Simulation summary

amorphous Ta3N5, reaction Ta-N + NH3 → Ta-NH2 + H-N of one molecule with one Ta-N bond, at one 2.06 Å bond picked as typical, with the attacked Ta bonded to 5 N, and the leaving N to 4 Ta at angles of 100°, 112° and 134° to the bond | r2SCAN on r2SCAN+rVV10 geometries (remark: not checked against measurements; a learned potential made the glass; other bonds change too; the search is unsure in glasses with a metal) | energy of the molecule beside the bond before it reacts (relative to the free gas and the empty glass): 1.03 eV
SnF4(001), reaction Sn(C2H5)* + F* + Zn(C2H5)2(g) → Sn(C2H5)2* + ZnF(C2H5)(g) at a top Sn atom (originally bonded to 6 F), cell area 1.65 nm² | HSE06-D3(BJ)//r2SCAN+rVV10 (remark: not checked against measurements; a state may be metastable) | reaction energy of the ligand's uptake: 0.56 eV
ordered Mg0.5Zn0.5Se (space group P-4m2), Rh atom occupying a Zn lattice site, chemically ordered alloy | DD-RSH-CAM | zero phonon line (hole capture at charge -1): 2.64 eV | relaxation energy (hole capture at charge -1): 0.46 eV | mean phonon energy (hole capture at charge -1): 23 meV | lower bound on the Huang Rhys factor (hole capture at charge -1): 20.3 | classical barrier to nonradiative capture (hole capture at charge -1): 2.56 eV | emission peak if radiative (hole capture at charge -1): 2.18 eV
H-covered Si(001)-2×1, reaction GeH3SiH3(g) + H* → GeH3* + SiH4(g) (exchange with a surface group; the molecule's Ge atom gives one of its own H atoms to the leaving group, and takes the surface's) at a surface Ge atom next to Si, 2.36 nm² cell | HSE06-D3(BJ)//r2SCAN+rVV10 (remark: its k-points omit Γ, so the gap may be too wide) | calculated gap of the thin slab with its surface states (before the step): 2.42 eV | highest occupied level of the slab (before the step, relative to vacuum): -5.61 eV | lowest unoccupied level of the slab (before the step, relative to vacuum): -3.20 eV | calculated gap of the thin slab with its surface states (after the step, with any gaseous product gone): 2.42 eV | highest occupied level of the slab (after the step, with any gaseous product gone, relative to vacuum): -5.62 eV | lowest unoccupied level of the slab (after the step, with any gaseous product gone, relative to vacuum): -3.20 eV
non-crystalline In-Zn oxide of metal composition In:Zn = 1:5, Zn atom (bonded to 4 O at 1.93 to 2.06 Å), sample 5, generated by quenching, no defect introduced | r2SCAN with semicore states (remark: such values missed their lab check; a learned potential made the glass) | quadrupole coupling C_Q of ⁶⁷Zn: -19.4 MHz
splitting of H2* into 2 H* on CoAl(110) terminated by both Al and Co, with Cl precoverage of 7.7 per nm², A = 0.91 nm² | optB88-vdW//rev-vdW-DF2 (remark: the same calculation in rev-vdW-DF2 missed its lab check on clean surfaces' barriers; the program warned about an electronic state; the clean surface's value is doubtful; it binds differently on the clean surface) | energy of the transition state less that on the clean surface, both relative to the gas: 1.19 eV
monoclinic hafnium(IV) oxide, Sn-Sn pair (Sn_Hf–Sn_Hf), energetically preferred configuration in each charge state | HSEsol (remark: not checked against measurements) | lowest principal value of the elastic dipole (positive if it expands the crystal) (charge 0): -3.1 eV | middle principal value of the elastic dipole (positive if it expands the crystal) (charge 0): -1.4 eV | highest principal value of the elastic dipole (positive if it expands the crystal) (charge 0): 3.8 eV
GeO2 on Ge(001) (model 2), O atom (bonded to 2 Ge at 1.72 to 1.81 Å with an angle of 117°; 2.5 Å from the defect's centre; 3.2 Å into the amorphous GeO2 from the interface) at an O dangling bond (backed by one Ge) (charge -1; 4.4 Å into the amorphous GeO2 from the interface) in a stack | HSE06 ΔSCF (remark: atoms' shifts narrowly missed their lab check; one small model of the interface) | core-level O 1s binding-energy shift (relative to the same atom without the defect): -1.72 eV
gallium mononitride, vacancy-S pair (v_N–S_N), spin magnetic moments of 1 and 0 μB in charge states +1 and 0, respectively | DD-r2SCAN (remark: such values missed their lab check) | emission width at 0 K (hole capture at charge 0): 0.40 eV
freestanding (010)-oriented Hf0.5Zr0.5O2 thin film 6 cation layers thick, cut from the ferroelectric orthorhombic Pca2_1 phase, polar along c, Hf and Zr ordered in alternate layers, after adsorption of 2 NH3 on each face of the 27 Å² cell | LDA on r2SCAN+rVV10 geometries (remark: not checked against measurements; the bare film is only metastable) | energy change from the bare film (per NH3 taken up, negative if favorable): -1.654 eV
4H-carborundum, S-B pair (S_C–B_C), 4H polytype, charge 0, spin 1/2, on the hexagonal site of C and the quasi-cubic site of C, about C1 symmetry, nucleus: C with 4 Si at 1.84 to 1.90 Å, 1.84 Å from the atom with the most spin | PBEsol on HSE06 geometries (remark: probably depends on the cell's size) | net spin on the atom (in its Voronoi cell): 0.022 electrons
migration of Cu atoms through the bulk rhodium lattice | RPBE (remark: the same calculation in r2SCAN missed its lab check) | energy of the substitutional Cu above the most stable state of Cu there: 0.00 eV | energy of the pair of substitutional Cu and a vacancy on Rh sites above the most stable state of Cu there: 1.67 eV
C2H5-precovered (5.7 nm⁻²), Al-terminated Al3Ti(110) with adsorbed TiI4, A = 1.4 nm² | optB88-vdW//rev-vdW-DF2 (remark: the same calculation in rev-vdW-DF2 missed its lab check on clean surfaces) | adsorption energy (negative if bound): -0.69 eV
gaseous RhI(CO)3, name: tricarbonyliodorhodium | binary-encounter-Bethe (BEB) theory on G0W0 levels//ωB97X-D3(BJ) (remark: not checked against measurements) | total electron-impact ionization cross section at 70 eV: 20.1 Å² | total electron-impact ionization cross section at 100 eV: 19.7 Å² | total electron-impact ionization cross section at 200 eV: 16.0 Å² | total electron-impact ionization cross section at 500 eV: 9.62 Å² | total electron-impact ionization cross section at 1000 eV: 5.90 Å²
β-gallium sesquioxide, vacancy-Sn pair (v_O–Sn_Ga), Ga site of CN 6 (mean Ga–O 2.00 Å) plus O site of CN 4 (mean O–Ga 2.01 Å), net spin 1 μB at charge +2, 0 μB at charge +1, metastable at charges +2 and +1 | r2SCAN + one-dimensional multiphonon theory with HSE06 coupling (remark: one charge is never the lowest (negative U); the pair isn't bound at some charges; from an extrapolated curve; near or past the s-wave limit, so it only shows fast capture; such values missed their lab check badly, and real capture can be far faster) | direct multiphonon capture cross-section at 300 K (electron capture at charge +2): 1.6e-12 cm²
thermal Ni(CH2CHCH2)Cp/H2 ALD of Ni on Ni(111), doses: 10 Pa for 2 s then 100 Pa for 10 s, with 5 s purges | a mean-field microkinetic model on r2SCAN+rVV10//rev-vdW-DF2 (worse than guessing on published processes) (remark: this model missed its lab check; the model has no sink for the precursor's carbon, so any that stays limits growth; no growth of Ni; that may be false, as this functional puts deposition too far uphill) | net Ni growth per cycle (100 °C): 0.017 atoms/nm²
beta-trisilicon tetranitride, Ti-Si pair (Ti_Si–Si_N), charge 0, spin 1/2, on the N site with 3 Si at a mean 1.73 Å, about Cs symmetry, nucleus: Si with 4 N at 1.71 to 1.75 Å, 3.48 Å from the atom with the most spin, mean of 2 alike | r2SCAN on HSE06 geometries | net spin on the atom (in its Voronoi cell): 0.003 electrons
Al(CH3CH(CH2)CH3)3 adsorbed on Al-terminated θ-CuAl2(001) precovered with 1.1 iPr-amd per nm², 1.83 nm² cell, iPr-amd: N,N'-diisopropylacetamidinate | r2SCAN+rVV10//rev-vdW-DF2 (remark: the same calculation in rev-vdW-DF2 missed its lab check on clean surfaces; an adsorbed state may be short-lived; it binds differently on the clean surface) | change in adsorption energy from the clean surface (positive if weaker): 0.51 eV
Mo(100) + 10.1 Br/nm² (adsorbed on the bare surface), cell area 0.79 nm² | r2SCAN+rVV10 (remark: r2SCAN+rVV10's magnetism here may be an artefact; this method missed its lab check on level shifts) | work function: 4.77 eV | change in work function from the unmodified surface: 0.62 eV
product complex of the gas-phase ligand exchange Hf(N(CH3)2)4 + AlI3 → Hf(N(CH3)2)3I + Al(N(CH3)2)I2, singlet state | ωB97X-D3(BJ) | entropy at 298 K and 1 bar relative to the separated reactants: -243.6 J/(mol K) | N-Al distance (additional bond between the two reactants): 1.91 Å | N-Al Mayer bond order (additional bond between the two reactants): 0.70 | total Hirshfeld charge on the first reactant's atoms: 0.27 e
freestanding (010)-oriented HfO2 thin film 6 cation layers thick, cut from the ferroelectric orthorhombic Pca2_1 phase, polar axis c, 2×1 cell, bare, doped with 1 Al for Hf and 1 interstitial H per 53 Å² cell, dopants in the outermost cation layer at the face with the higher vacuum level before doping | one-shot HSE06 on r2SCAN+rVV10 orbitals and geometries (remark: not checked against measurements; the k-mesh can miss a band edge) | ionisation energy (face with the higher vacuum level before doping): 7.97 eV | ionisation energy (face with the lower vacuum level before doping): 8.89 eV | electron affinity (face with the higher vacuum level before doping): 2.38 eV | electron affinity (face with the lower vacuum level before doping): 3.31 eV | calculated band gap (counting any surface states): 5.59 eV
the reaction Ru(C6H6)(chd)* → Ru(cyclo[CH2CHCHCHCHCH])(C6H6)* + H* on Al-terminated RuAl(100) precovered with 22.3 Ru per nm², 1.61 nm² cell, chd: 1,3-cyclohexadiene | RPBE//rev-vdW-DF2 (remark: the barrier may be far too high, as the path may not begin at the reactant's lowest pose; the saddle has no imaginary mode on a rigid slab; the program warned about an electronic state; the search may have missed a lower arrangement of the layer; DFT didn't follow the whole path) | energy of the transition state relative to the gas-phase reactant: -2.48 eV
Mn diffusion along the Cu(111)/β-Si3N4(0001) coincidence interface, coincidence-site match of 9:1 surface cells, θ = 0°, Si3N4 strain -0.3%, -0.3% | RPBE (remark: the same calculation in r2SCAN missed its lab check; an idealized interface) | activation energy in the easiest direction minus the bulk's: 0.00 eV
clean Ru(0001), band of the antisymmetric deformation of CH3 bonded to C (mixed with the umbrella of CH3 bonded to C; the 3rd highest in wavenumber of 3 such; one mode per cell) at the reacting site after the step Cu(acac)2 → Cu(acac)* + acac*, simulation cell of 1.0 nm² | r2SCAN+rVV10 (remark: such values missed their lab check in r2SCAN+rVV10; the product may have lower forms) | harmonic wavenumber: 1337 cm-1 | harmonic wavenumber with D in place of H: 980 cm-1
Mg-doped polar orthorhombic Hf0.5Zr0.5O2 (Pca2₁) with Mg on 6.25% of cation sites and charge-compensating vacancies on 3.12% of O sites, (001) thin film, -2% epitaxial strain, one Hf15Zr15Mg2O62 SQS supercell, lowest unconstrained path found for ferroelectric switching of 32 f.u. | LDA (remark: not checked against measurements) | switching barrier: 21.0 meV per formula unit
germanium (space group Fd-3m), manganese impurity on a germanium site at a pure-edge Lomer dislocation, Burgers vector 1/2⟨110⟩, line along ⟨110⟩, glide plane (001), core structure: 5/7 ring, one defect per 16.1 Å of line | r2SCAN (remark: this method missed its lab check in Si; the clean dislocation would itself be charged; the crystal between the cell's cores is strongly sheared) | binding energy to the dislocation (positive if they attract, Fermi level 12% of the way up the gap, charge -2 at the core and 0 in the bulk): 1.08 eV
clean (110)-oriented GaAs surface, Cl atom (bonded to Zr, and to Ga of the surface; one of 2 alike) of intact adsorbed ZrCl4, θ = 0.74 nm⁻² | r2SCAN+rVV10 | bond length Cl-Zr: 2.56 Å | bond length Cl-Ga (to the surface): 2.45 Å | height above the adsorbate-free surface's top heavy atom: 1.7 Å
wurtzite ZnO (space group P63mc), Pd migration by the interstitial mechanism, path: the lowest for long-range travel within one plane, charge +1 | r2SCAN (remark: a rival form or path lies close; the supercell may bias an open shell's anisotropy; not checked against measurements) | slope of the migration barrier with tensile biaxial strain in the (001) plane: -50 meV/% | slope of the migration barrier with tensile strain under uniaxial stress along [100] (minimum over orientations): -37 meV/% | slope of the migration barrier with tensile strain under uniaxial stress along [100] (maximum over orientations): 33 meV/%
VN (space group P-6m2), Ag migration by the vacancy mechanism, on N's site, paired with a vacancy of N | r2SCAN | Bader charge of Ag (at the transition state): -0.64 e | magnetic moment of Ag (at the transition state): 0 μB | relaxation volume (at the transition state): 18.6 Å³ | shortest Ag-V distance (at the transition state): 2.25 Å | shortest Ag-N distance (at the transition state): 2.62 Å
the reaction CHCHCHCHCH* + O* → CHCHCCHCH* + OH* on Ir(100) | r2SCAN+rVV10//rev-vdW-DF2 (remark: the same calculation in rev-vdW-DF2 missed its lab check; a lower path, on which other bonds change too, may exist) | activation barrier from the separately adsorbed reactants: 1.35 eV
reaction Ti(CH3)2(Cp)* → Ti(CH3)2* + (Cp)* on N/Ti-terminated TiN(100) | harmonic transition-state theory on rev-vdW-DF2 (remark: this method missed its lab check on barriers; the saddle has no imaginary mode on a rigid slab) | log10 of the forward rate constant in s⁻¹ (200 °C): -3.1 | log10 of the forward rate constant in s⁻¹ (300 °C): -0.1 | log10 of the forward rate constant in s⁻¹ (400 °C): 2.1 | log10 of the backward rate constant in s⁻¹ (300 °C, per site at unit coverages): 8.5
SiH4 adsorbed on Ru/Si-terminated CsCl-type RuSi(110) precovered with 3.1 PF3 per nm², A = 0.97 nm² | RPBE//rev-vdW-DF2 (remark: the same calculation in rev-vdW-DF2 missed its lab check on clean surfaces) | adsorption energy (negative if bound): -0.44 eV